compound & space group & theory & mixing enthalpy with respect to F$\bar{4}$3m ZnSe and F$\bar{4}$3m CdSe [meV/atom] \\
\hline
ZnCdSe$_{2}$ & P$\bar{4}$m2 & PBE & 13.02 \\